Calculated properties

BaAuZn2Ge (I4mm)
functional: MACE-MPA-0 (machine-learned potential)
volume per atom: 22.7 Å³ per atom